The neutral H interstitial (H_i) in NiMoF6 [R-3] (relative to the pure elements, supercell of 32 atoms) was studied in r2SCAN meta-GGA, where its defect formation enthalpy ΔH_f equals 0.6 eV. Within HSE06 hybrid DFT, melilite Sr2CoGe2O7 (remark: doubtful) is found to have a computed maximum gap around the Fermi energy of 3.204 eV. Sb replacing Cr (SbCr) (8-fold site) in Mo4Cr3 [I4/mmm] (1/15 substitution) was studied in r2SCAN meta-GGA, where its lattice parameter a equals 3.050 angstrom, its lattice constant c equals 21.31 angstrom, its ⟨d⟩ from the doped site to its 8 NNs equals 2.724 angstrom and its ΔV_atom/V_atom equals 1.852 %. Within PET-OMat-S (machine-learned potential), Pb replacing Ge (PbGe) in Ba2GeSe4 [P21/m] (1/4 substitution) is found to have an energy of substitution of 1.1 eV. Within DFT (PBEsol), LaRu2GeSi [I4mm] is found to have a formation energy of -0.8 eV/atom. Within HSE06 hybrid DFT, Zn replacing Au (Zn_Au) (next to 5 Au, 4 Sc and 1 V) in ScVAu4 [P4/mmm] (1/16 substitution) (remark: doubtful: the cells may be in different spin or electronic states, so their differences needn't come from the stated change) is found to have an energy of substitution of 0.5 eV. PtNi3Al4(100) [I4/mmm] (8.2 Å thick film) was studied in HSE06 hybrid DFT, where its near-Fermi-level density of states (DOS, window half-width ≈ 0.2 eV) equals 0.311 states/eV per atom. Ge substituting for In in InTe [Fm-3m] (1 in 16) was studied in MS-B86bl (remark: doubtful: it includes the strain energy of another functional's geometry), where its energy of substitution equals 0.5 eV. Within r2SCAN meta-GGA, Ni replacing Pd (NiPd) (site 1 of 5) in Pd14ZnAl [P4/mmm] (1/28 substitution) is found to have a lattice parameter a of 5.502 angstrom, a lattice constant c of 7.731 angstrom, a ⟨d⟩ from the doped site to its 12 NNs of 2.738 angstrom and a ΔV_atom/V_atom of -0.872 %. Within AM05, W replacing Ag (WAg) in AgBC4N4 [P-43m] (1/4 substitution) is found to have a computed maximum gap around the Fermi energy of 1.473 eV and a computed ε(lowest unoccupied) − ε(highest occupied) of 0.000 eV. H substituting for O (site 3 of 4) in Ag2CuAsO4 [P1] (1 in 16) was studied in r2SCAN meta-GGA, where its computed maximum gap around the Fermi energy equals 0.832 eV and its computed ε(lowest unoccupied) − ε(highest occupied) equals 0.179 eV. Within PBEsol+SOC, HfCrN(100) [P4/nmm] (4.6 Å thick film) (remark: doubtful) is found to have a near-Fermi-level density of states (DOS, window half-width ≈ 0.2 eV) of 0.648 states/eV per atom, a maximum spin magnetic moment on a single atom of 2.067 μ_B and a maximum magnitude of the site-projected orbital moment of 0.014 μ_B.